crystal	space group	theory	maximum on-site magnetic moment [μ_B]	magnetisation μ0M [T]	E(lowest non-FM order) − E(FM) [meV per magnetic atom]
monoclinic Mn₂WBr₇	#3	r²SCAN+U+rVV10	4.55	0.00	-137
LiCoAsO4	Pnma	r²SCAN+U	2.61	0.00	-13